r²SCAN predicts that Fe2Al (I41/amd) has a DOS near EF (about ±0.4 eV) of 0.541 states/eV per atom, a spin polarization around the Fermi energy of -40.36 % and a highest spin magnetic moment among all atomic sites of 2.727 μB.

HSE predicts that Nb substituting for W (next to 8 V) in trigonal W₄V₅ (P3̄m1, #164) (1 in 16) has a DOS near EF (about ±0.4 eV) of 0.764 states/eV per atom.

DFT-LDA predicts that orthorhombic IrCoTi₂Ge₂ (Pmc2₁, #26) has a DOS near EF (about ±0.4 eV) of 0.752 states/eV per atom.

r²SCAN predicts that neutral antisite Ta on the Zn sublattice (next to 6 Zn and 8 Zr) in tetragonal Zn₄TaZr₅ (P4/mmm, #123) (40-atom cell) has a DOS near EF (about ±0.4 eV) of 0.806 states/eV per atom.

HSE gives Rh substituting for In in hexagonal InNi₃ (P6₃/mmc, #194) (1 in 6) a DOS near EF (about ±0.4 eV) of 0.354 states/eV per atom and a highest spin magnetic moment among all atomic sites of 0.816 μB.

r²SCAN gives Cu substituting for Co in tetragonal ZnCo₂Ge (P4/mmm, #123) (1 in 16) (remark: doubtful: the cells may be in different spin or electronic states, so their differences needn't come from the stated change) a DOS near EF (about ±0.4 eV) of 0.466 states/eV per atom.

DFT-LDA gives Pt substituting for Ir in monoclinic IrY₂Si (C2, #5) (1 in 7) a DOS near EF (about ±0.4 eV) of 0.752 states/eV per atom.

HLE17 predicts that Pt substituting for Au (site 1 of 3) in tetragonal Al₃Au₄La₂Si (P4̄m2, #115) (1 in 16) has a DOS near EF (about ±0.4 eV) of 0.972 states/eV per atom.

DFT-LDA gives tetragonal NbScSi (P4/nmm, #129) (remark: doubtful: the average over energy may be far from the value at the Fermi level itself, and can even change the other way) a DOS near EF (about ±0.4 eV) of 0.804 states/eV per atom.

r2SCAN+rVV10 gives hexagonal Zr₃O (P6₃22, #182) a DOS near EF (about ±0.4 eV) of 0.629 states/eV per atom.

WC predicts that a neutral O-site vacancy (next to 1 Al and 1 Hf) in trigonal Al₂HfSr₃O₉ (P3̄m1, #164) (45-atom cell) has a DOS near EF (about ±0.4 eV) of 0.440 states/eV per atom.

r²SCAN predicts that B substituting for O in anti-CdI2-type Ti₂O (P3̄m1, #164) (1 in 9) has a DOS near EF (about ±0.4 eV) of 0.460 states/eV per atom.